NiAlIrO6 in P-31c
functional: r2SCAN+U
oxygen 2p occupation number per atom: 4.9
band center ε_2p − E_F of occupied O states: -3.55 eV

OsCaBa2N4 in No. 59
functional: r²SCAN
electron effective mass: 2.90 mₑ